Calculated properties

According to PBE, MgCe (space group #221) (remark: doubtful) has an electronic DOS in a window of about ±0.2 eV centered on the Fermi energy of 2.839 states/eV per atom.